r2SCAN meta-GGA predicts that a Fe-for-B substitution in c-BN (net charge: -2, number of unpaired electrons: 3) has an iron–nitrogen distance for the 4 closest nitrogen neighbors of 1.84 Å and a force constant k of the Fe–N stretch (4 nearest N atoms) of 18.3 eV/Å².